Cs2O in R-3m, neutral missing Cs atom (VCs), 36 atoms/cell | DFT-PBE | theoretical widest DOS gap near the Fermi level EF 0.620 eV | theoretical HOMO-LUMO gap 0.000 eV; vs measured: Cs2O (R-3m): band gap 2.1 eV (n-type, approximate)
MgZn3O4 in P3m1, neutral Mg interstitial (Mg_i), pure-element reservoirs, 32-atom supercell | DFT-PBEsol | defect formation enthalpy ΔHf 2.03 eV
TaWSe4 in Pmmn | AM05 (remark: doubtful: it includes the strain energy of another functional's geometry) | E_form -0.68 eV per atom
(100) polar orthorhombic HfO2 surface in Pca21, 10.4 Å slab | rVV10 | ionization potential 7.31 eV